DFT results

Calculations on tetragonal TaZr2 in No. 139 with HSE06 yield a near-Fermi-level density of states (DOS, window half-width ≈ 0.2 eV) of 1.012 states/eV per atom.
Calculations on hexagonal YAu3B2 in No. 191 with r²SCAN+SOC yield a near-Fermi-level density of states (DOS, window half-width ≈ 0.2 eV) of 0.500 states/eV per atom.